Calculated properties

We ran DFT (r2SCAN) on Pt5RuHf2 in Pbam, orthorhombic and found that its interband part of Im ε(ω) at a photon energy of 3 eV is 30 and its interband part of Im ε(ω) at a photon energy of 5 eV is 12.
When Au4Mg in Imma, orthorhombic is calculated with DFT (r2SCAN), the interband part of Im ε(ω) at a photon energy of 0.5 eV is 87, the interband part of Im ε(ω) at a photon energy of 0.75 eV is 54, the interband part of Im ε(ω) at a photon energy of 1 eV is 39, the interband part of Im ε(ω) at a photon energy of 1.25 eV is 23, the interband part of Im ε(ω) at a photon energy of 1.5 eV is 13 and the interband part of Im ε(ω) at a photon energy of 2 eV is 6.4.
When Ga10PtSr2 in I4/mmm, tetragonal is calculated with DFT (r2SCAN), the interband part of Im ε(ω) at a photon energy of 3 eV is 17 and the interband part of Im ε(ω) at a photon energy of 5 eV is 6.3.
When Ir2TaSc in Pm, monoclinic is calculated with DFT (r2SCAN), the interband part of Im ε(ω) at a photon energy of 0.5 eV is 43, the interband part of Im ε(ω) at a photon energy of 0.75 eV is 40, the interband part of Im ε(ω) at a photon energy of 1 eV is 39, the interband part of Im ε(ω) at a photon energy of 1.25 eV is 33, the interband part of Im ε(ω) at a photon energy of 1.5 eV is 30 and the interband part of Im ε(ω) at a photon energy of 2 eV is 22.
We ran DFT (r2SCAN) on Zn2InAl in R-3m and found that its interband part of Im ε(ω) at a photon energy of 3 eV is 9.0 and its interband part of Im ε(ω) at a photon energy of 5 eV is 1.3.
When BiZnK in P63/mmc, hexagonal is calculated with r2SCAN+rVV10, the interband part of Im ε(ω) at a photon energy of 3 eV is 18 and the interband part of Im ε(ω) at a photon energy of 5 eV is 3.9.
We ran DFT (r2SCAN) on NbZrGe in P4/nmm, tetragonal and found that its interband part of Im ε(ω) at a photon energy of 3 eV is 19 and its interband part of Im ε(ω) at a photon energy of 5 eV is 8.5.
We ran DFT (r2SCAN) on AgSrSi in P-6m2, hexagonal and found that its interband part of Im ε(ω) at a photon energy of 3 eV is 2.9 and its interband part of Im ε(ω) at a photon energy of 5 eV is 5.4.
We ran DFT (r2SCAN) on ZrScAs2 in I41/amd, tetragonal and found that its interband part of Im ε(ω) at a photon energy of 3 eV is 13 and its interband part of Im ε(ω) at a photon energy of 5 eV is 10.
When Pd5In2Ge in Pbam is calculated with DFT (r2SCAN), the interband part of Im ε(ω) at a photon energy of 3 eV is 9.2 and the interband part of Im ε(ω) at a photon energy of 5 eV is 6.9.
When SnZnNi2 in Fm-3m, cubic is calculated with DFT (r2SCAN), the interband part of Im ε(ω) at a photon energy of 3 eV is 7.0 and the interband part of Im ε(ω) at a photon energy of 5 eV is 6.2.
We ran r2SCAN+rVV10 on NiIrSe4 in P2/m and found that its interband part of Im ε(ω) at a photon energy of 0.5 eV is 42, its interband part of Im ε(ω) at a photon energy of 0.75 eV is 33, its interband part of Im ε(ω) at a photon energy of 1 eV is 36, its interband part of Im ε(ω) at a photon energy of 1.25 eV is 29, its interband part of Im ε(ω) at a photon energy of 1.5 eV is 23 and its interband part of Im ε(ω) at a photon energy of 2 eV is 19.
When orthorhombic ditungsten carbide is calculated with DFT (r2SCAN), the interband part of Im ε(ω) at a photon energy of 3 eV is 20 and the interband part of Im ε(ω) at a photon energy of 5 eV is 13.
When Ga4Pt3RhY2 in P-4m2, tetragonal is calculated with DFT (r2SCAN), the interband part of Im ε(ω) at a photon energy of 0.5 eV is 63, the interband part of Im ε(ω) at a photon energy of 0.75 eV is 51, the interband part of Im ε(ω) at a photon energy of 1 eV is 38, the interband part of Im ε(ω) at a photon energy of 1.25 eV is 27, the interband part of Im ε(ω) at a photon energy of 1.5 eV is 18 and the interband part of Im ε(ω) at a photon energy of 2 eV is 15.
When YNaB12 in Fm-3m, cubic is calculated with DFT (r2SCAN), the interband part of Im ε(ω) at a photon energy of 3 eV is 9.4 and the interband part of Im ε(ω) at a photon energy of 5 eV is 8.1.
When Ti3Zr4 in P63/m, hexagonal is calculated with DFT (r2SCAN), the interband part of Im ε(ω) at a photon energy of 3 eV is 16 and the interband part of Im ε(ω) at a photon energy of 5 eV is 6.4.
When Ca2InSbP in P21/m is calculated with r2SCAN+rVV10, the interband part of Im ε(ω) at a photon energy of 3 eV is 10 and the interband part of Im ε(ω) at a photon energy of 5 eV is 8.1.
When Rh2ThGe2 in I4/mmm, tetragonal is calculated with DFT (r2SCAN), the interband part of Im ε(ω) at a photon energy of 3 eV is 12 and the interband part of Im ε(ω) at a photon energy of 5 eV is 9.6.
We ran DFT (r2SCAN) on AgPt3Sr4 in Pmm2, orthorhombic and found that its interband part of Im ε(ω) at a photon energy of 3 eV is 9.4 and its interband part of Im ε(ω) at a photon energy of 5 eV is 4.3.
We ran DFT (r2SCAN) on Ni2NbHfSi4 in P4mm, tetragonal and found that its interband part of Im ε(ω) at a photon energy of 3 eV is 17 and its interband part of Im ε(ω) at a photon energy of 5 eV is 12.
When Ru3V2Mg in P4/mmm, tetragonal is calculated with DFT (r2SCAN), the interband part of Im ε(ω) at a photon energy of 0.5 eV is 25, the interband part of Im ε(ω) at a photon energy of 0.75 eV is 38, the interband part of Im ε(ω) at a photon energy of 1 eV is 44, the interband part of Im ε(ω) at a photon energy of 1.25 eV is 39, the interband part of Im ε(ω) at a photon energy of 1.5 eV is 37 and the interband part of Im ε(ω) at a photon energy of 2 eV is 52.
We ran DFT (r2SCAN) on La2NiGa7 in P4mm and found that its interband part of Im ε(ω) at a photon energy of 0.5 eV is 109, its interband part of Im ε(ω) at a photon energy of 0.75 eV is 67, its interband part of Im ε(ω) at a photon energy of 1 eV is 42, its interband part of Im ε(ω) at a photon energy of 1.25 eV is 34, its interband part of Im ε(ω) at a photon energy of 1.5 eV is 32 and its interband part of Im ε(ω) at a photon energy of 2 eV is 26.
We ran DFT (r2SCAN) on Pd2SrBaP2 in P-3m1, trigonal and found that its interband part of Im ε(ω) at a photon energy of 3 eV is 4.1 and its interband part of Im ε(ω) at a photon energy of 5 eV is 6.0.
When Ca3Pt4Ga4 in I-43m is calculated with DFT (r2SCAN), the interband part of Im ε(ω) at a photon energy of 3 eV is 8.3 and the interband part of Im ε(ω) at a photon energy of 5 eV is 6.0.